crystal	symmetry	system	method	surface formation energy [J m-2]
Pt3AlO2	P3m1	(01-12) surface	r2SCAN	1.57
corundum-type Ti2O3	-	(11-23) facet	r2SCAN	1.57